We ran HSE06 on orthorhombic F1 Nb2 O7 Sb1 (Cmmm, #65) (+1.5% biaxial strain in the (001) plane) and found that its theoretical Eg is 2.9 eV.